Compound	System	Functional	Remark	Adiabatic electron affinity (anion is a weakly bound complex of fragments) [eV]
gaseous BCl3(PMe3)	name: trichloro(trimethylphosphine)boron	r²SCAN-D4//ωB97X-D3(BJ)	not checked against measurements; the ion is at best metastable; a dipole-bound anion wouldn't show in this basis	-0.38